[r²SCAN] SnSiO₄ (Cmmm, orthorhombic), at 5 GPa: lowest zone-centre optic mode frequency (negative when imaginary) = 136.5 cm⁻¹, lattice thermal conductivity (κxx + κyy + κzz)/3 at room temperature = 36.30 W/mK, direction-averaged lattice contribution to the thermal conductivity at room temperature with every element isotopically pure = 37.98 W/mK
[HSE] calcium oxide CaO₂ (Cmcm, orthorhombic), +1.5% biaxial strain in the (001) plane: a = 4.676 Å, cell length b = 8.253 Å, cell parameter along the c axis = 4.554 Å, theoretical density = 2.724 g/cm3, mean nearest-neighbour (NN) spacing = 1.792 Å, minimum first-shell distance around Ca = 2.401 Å [measured: unstrained CaO2 (I4/mmm): density 3.23 g/cm³]
[r2SCAN+rVV10] palladium platinum germanide Pd₄Pt₂Ge₃ (Amm2, orthorhombic) (remark: doubtful: it includes the strain energy of another functional's geometry): enthalpy of mixing ΔH_mix from the P6̄2m end members Pt₂Ge and Pd₂Ge = -40.24 meV atom⁻¹
[PET-MAD-S 1.6 (machine-learned potential)] hafnium tantalum gallium carbide HfTaGaC (P3̄m1, trigonal), +0.5% biaxial strain in the (11-20) plane: volume per atom = 15 Å^3/atom
[BLYP] lutetium nickel zinc silicide Lu₂NiZnSi₂ (Pmm2, orthorhombic): density of states within about 0.2 eV of the Fermi energy = 0.577 states/eV per atom
[PET-MAD-S 1.6+D3(BJ) (machine-learned potential)] B₂ClBr₅ (Pm, monoclinic) (remark: without LO-TO splitting): highest-frequency Γ mode without LO–TO splitting = 879 cm⁻¹
[DFT-LDA] Cu-Ag compound CuAg (I4₁/amd, tetragonal) (remark: without LO-TO splitting): highest-frequency Γ mode without LO–TO splitting = 235 cm⁻¹
[r²SCAN] AgAlO2 (Pna21), -3.6% biaxial strain in the (001) plane: strain energy Es = 16.84 meV atom⁻¹, average in-plane stress (tensile positive) = -6.263 GPa
[DFT-LDA] zirconium niobium nitride ZrNbN₂ (P4/mmm, tetragonal): density of states within about 0.2 eV of the Fermi energy = 0.437 states/eV per atom, average electron speed at the Fermi level = 8.480 10⁵ m/s
[HISS] manganese mercury selenide MnHg₃Se₄ (P4̄2m, tetragonal): net magnetization = 0.0 μ_B/atom
[r²SCAN] scandium indium gallium nitride ScInGa₂N₄ (Cm, monoclinic): ⟨d⟩ from the Ga site to its 6 NNs = 2.184 Å
[GGA-PBEsol] MgCaPH (R3̄m, rhombohedral), +2% biaxial strain in the (11-20) plane: lowest zone-centre optic mode frequency (negative when imaginary) = 116.5 cm⁻¹
[PET-OMat-S (machine-learned potential)] Zn₅MgS₄Se₂ (P3m1, trigonal) (remark: without LO-TO splitting): highest-frequency Γ mode without LO–TO splitting = 353 cm⁻¹
[r2SCAN+rVV10] CdPb₃SSe₃ (Imm2, orthorhombic), +1% biaxial strain in the (001) plane, other dimensions held (remark: without LO-TO splitting): highest-frequency Γ mode without LO–TO splitting = 222 cm⁻¹
[B3PW91] K₂GeBr₄ (C2/m, monoclinic), +1% biaxial strain in the (001) plane: computed energy band gap = 3.5 eV
[GGA-PBEsol] Al5As4Sb (I-4m2), +1% uniaxial strain along [001] (remark: without LO-TO splitting): highest-frequency Γ mode without LO–TO splitting = 374 cm⁻¹
[WC] YHf2B6 (P6/mmm): density of states within about 0.2 eV of the Fermi energy = 0.164 states/eV per atom
[DFT-LDA] Al₄InSbAs₄ (R3m, rhombohedral): volume per atom = 25 Å^3/atom
[optB88-vdW] Zr-Cu-Ga compound Zr₃Cu₄Ga₂ (P6̄2m, hexagonal): density of states within about 0.2 eV of the Fermi energy = 0.586 states/eV per atom
[r²SCAN] MgVO3 (Cmcm), -1% uniaxial strain along [001] (remark: without LO-TO splitting): highest-frequency Γ mode without LO–TO splitting = 994 cm⁻¹
[GGA-PBEsol] LuInC3N6 (R3c): me* = 0.88 m₀
[HSE] Co-Ga-Al-Sn compound Co₄GaAl₂Sn (Pmmm, orthorhombic) (remark: doubtful): highest zone-center phonon frequency of the computed cell = 304.9 cm⁻¹
[SevenNet-0 (machine-learned potential)] Mg₅S₄Te (I4̄m2, tetragonal): volume per atom = 25 Å^3/atom
[DD-RSH-CAM] Al₂GaPAs₂ (I4̄m2, tetragonal): computed direct gap Eg,dir = 2.231 eV